{"formula": "HfOsP", "sg": "P-62m", "xc": "HSEsol", "density of states N(E) averaged over approximately EF ± 0.2 eV [states/eV per atom]": 0.449}
{"formula": "HfTi₂Te₆", "sg": "P-31m", "xc": "rVV10", "atomic volume [A^3/atom]": 29.2}
{"formula": "ordered AlP₀.₂₅As₀.₅Sb₀.₂₅", "sg": "P-42m", "case": "+1.2% [110] uniaxial strain", "xc": "PET-OMat-S (machine-learned potential)", "isotropic average of the lattice thermal conductivity tensor at 300 K [W/m·K]": 32.19, "phonon thermal conductivity perpendicular to the c-axis at 300 K [W/m·K]": 31.93, "c-axis lattice thermal conductivity at 300 K [W/m·K]": 32.72, "isotropic average of the lattice thermal conductivity tensor at 300 K in the absence of isotopic disorder [W/m·K]": 32.80}
{"formula": "TaNiCo₄", "sg": "F-43m", "xc": "DFT-LDA", "density of states N(E) averaged over approximately EF ± 0.4 eV [states/eV per atom]": 1.587, "degree of spin polarisation around EF [%]": -47.83, "maximum site-projected spin moment [μB]": 0.879}
{"formula": "ordered Cd₀.₇₅Zn₀.₂₅S₀.₇₅Te₀.₂₅", "sg": "R3m", "xc": "Stillinger-Weber (force field)", "remark": "without LO-TO splitting", "highest-frequency Γ mode without LO–TO splitting [cm⁻¹]": 402}
{"formula": "Mg₃Pt₃Ge", "sg": "R-3m", "xc": "HSE06 hybrid DFT", "computed electronic band gap [eV]": 0.00}
{"formula": "Ba₂SrS₃", "sg": "P-3m1", "xc": "DD-RSH-CAM", "computed electronic band gap [eV]": 3.85}
{"formula": "Rb₂ZrBr₅I", "sg": "I4mm", "xc": "HSE06 hybrid DFT", "ρ_calc [g/cm³]": 3.830, "nearest-neighbor distance averaged over all atoms [Å]": 2.933, "lattice parameter a [Å]": 7.788, "c [Å]": 11.28, "average of the 12 shortest interatomic distances from the Rb site [Å]": 3.927}
{"formula": "ScGa₅N₆", "sg": "P3m1", "xc": "PET-MAD-S 1.6 (machine-learned potential)", "softest optical mode frequency at q = 0 (negative if unstable) [cm⁻¹]": 60.27, "isotropic average of the lattice thermal conductivity tensor at 300 K [W/m·K]": 84.47, "phonon thermal conductivity perpendicular to the c-axis at 300 K [W/m·K]": 99.47, "c-axis lattice thermal conductivity at 300 K [W/m·K]": 54.48, "isotropic average of the lattice thermal conductivity tensor at 300 K in the absence of isotopic disorder [W/m·K]": 95.29}
{"formula": "Sc2ZrIn", "sg": "P4/mmm", "case": "+2% biaxial strain in the (001) plane", "xc": "PET-OMAD-S (machine-learned potential)", "remark": "doubtful: it relaxed to a cell whose proportions differ from the given one's by over 8%; without LO-TO splitting", "highest-frequency Γ mode without LO–TO splitting [cm⁻¹]": 187}
{"formula": "BaZnO₂ (barium zincate)", "sg": "P3₁21", "xc": "DFT (PBEsol)", "ε∞ (isotropic average)": 4.267, "n∞ (orientational average)": 2.066, "optical birefringence (extraordinary minus ordinary)": 0.010}
{"formula": "AgCaYF₆", "sg": "P3", "xc": "r2SCAN meta-GGA", "remark": "doubtful", "directional harmonic mean hole mass ⟨1/mh*⟩⁻¹ [mₑ]": 7.001}